Q: What does r2SCAN give for a two-dimensional (2D) nanosheet of BiSbSe2Te (strained +2% along both in-plane axes)?
A: The theoretical E_gap is 0.98 eV.